DFT results

When hexagonal NaLiS2 (space group P6_3/mmc, hexagonal) is calculated with DFT-LDA, the formation energy from the elements is -1.00 eV/atom.
When NbSiC2 (space group P63mc) is calculated with DFT (PBEsol), the formation energy from the elements is 0.13 eV/atom.
We ran DFT (PBE) on tetragonal lead(II) zirconate (PbZrO3) (space group I4/m, tetragonal) (remark: doubtful: it includes the strain energy of another functional's geometry) and found that its formation energy from the elements is -2.45 eV/atom.
When Ti6InAlC2 (space group P4/mmm) is calculated with r2SCAN meta-GGA, the formation energy from the elements is -0.69 eV/atom.
We ran DFT (PBE) on orthorhombic Al5P4As (space group Imm2, orthorhombic) and found that its formation energy from the elements is -0.60 eV/atom.
When trigonal Ni2Si3 (space group P-3m1, trigonal) is calculated with LAK (remark: doubtful: it includes the strain energy of another functional's geometry), the formation energy from the elements is -0.04 eV/atom.
We ran DFT (PBEsol) on trigonal HfTi2C2N (space group P-3m1, trigonal) and found that its formation energy from the elements is -1.27 eV/atom.
When tetragonal CaAgCoAs2 (space group I-4m2, tetragonal) is calculated with AM05 (remark: doubtful: it includes the strain energy of another functional's geometry), the formation energy from the elements is -0.32 eV/atom.
When rhombohedral TiW (space group R-3m, rhombohedral) is calculated with PET-OMat-S (machine-learned potential), the formation energy from the elements is 0.27 eV/atom.
When orthorhombic WMoPdSi3 (space group Amm2, orthorhombic) is calculated with r2SCAN meta-GGA, the formation energy from the elements is 0.01 eV/atom.
We ran RPBE+D3 on orthorhombic InGaS2 (space group Pmn2_1, orthorhombic) and found that its formation energy from the elements is -0.65 eV/atom.
We ran DFT (PBE) on hexagonal Li6SbBi (space group P-6m2, hexagonal) and found that its formation energy from the elements is -0.59 eV/atom.
We ran SevenNet-l3i5 (machine-learned potential) on monoclinic In2SnSiO7 (space group Cm, monoclinic) and found that its formation energy from the elements is -1.86 eV/atom.
We ran DFT-LDA on AgLiNb2O6 (space group R3) and found that its formation energy from the elements is -2.43 eV/atom.
We ran DFT (PBEsol) on orthorhombic SnSrHf2O6 (space group Amm2, orthorhombic) (remark: doubtful: it includes the strain energy of another functional's geometry) and found that its formation energy from the elements is -2.94 eV/atom.
When Cu2Al2SSe3 (space group C2) is calculated with DFT-LDA, the formation energy from the elements is -0.72 eV/atom.
We ran BLYP on tetragonal hafnium zirconate (HfZrO4) (space group I4_1/a, tetragonal) and found that its formation energy from the elements is -3.63 eV/atom.
When 3R-TaSe2 (space group R3m) is calculated with DFT-LDA (remark: doubtful: it includes the strain energy of another functional's geometry), the formation energy from the elements is -0.83 eV/atom.
We ran rVV10 on monoclinic VTiTe4 (space group P2/m, monoclinic) and found that its formation energy from the elements is -0.44 eV/atom.
When monoclinic Fe5Ga3Al2 (space group C2/m, monoclinic) is calculated with MACE-MPA-0 (machine-learned potential), the formation energy from the elements is -0.16 eV/atom.
When In3AlB2N6 (space group P31m) is calculated with PET-OMat-S (machine-learned potential), the formation energy from the elements is -0.11 eV/atom.
Experiment gives SiO2 (low quartz (α-quartz), P3121) a formation enthalpy of -910.9 kJ/mol (298 K). When monoclinic silicon(IV) oxide (SiO2) (space group C2, monoclinic) is calculated with DFT-LDA (remark: doubtful: it includes the strain energy of another functional's geometry), the formation energy from the elements is -2.99 eV/atom.
When monoclinic Pb2Ge3Si7 (space group Cm, monoclinic) is calculated with DFT (PBEsol), the formation energy from the elements is 0.19 eV/atom.
We ran DFT (PBE) on monoclinic Er9Ho3Mn2Bi4 (space group Pm, monoclinic) and found that its formation energy from the elements is -0.40 eV/atom.